First-principles data

formula & space group & case & method & remark & anisotropic component (A∥ − A_iso)/2 of the ⁹¹Zr hyperfine tensor [MHz] \\
\hline
HfZrO4 & Pc & Si on Hf's site next to Si on Hf's site, polar orthorhombic phase, Hf and Zr in alternate (001) planes, charge +1, spin 1/2, about C1 symmetry, nucleus: Zr with 7 O at 2.09 to 2.29 Å, 3.7 Å from the atom with the most spin & DD-PBE0 on HSE06 geometries & a lower, rearranged state exists; the isotropic part lacks core polarization & -0.33 \\
m-ZrO2 & - & F-F pair (F_O–F_O), charge +1, spin 1/2, on the O site with 3 Zr at a mean 2.09 Å and the O site with 3 Zr at a mean 2.09 Å, about C1 symmetry, nucleus: Zr with 5 O at 2.11 to 2.20 Å and 2 F at 2.21 Å, with the most spin & HSE & hardly checked against measurements for such a metal; the orbital term is left out, and may be large; the isotropic part lacks core polarization & -14.5 \\